Simulation summary

r²SCAN predicts that Hf3TaGaC3 in R3m has a net spin moment of 0.00 μB per atom.
r2SCAN+rVV10 gives CaMgSeS in R3m a net spin moment of 0.00 μB per atom.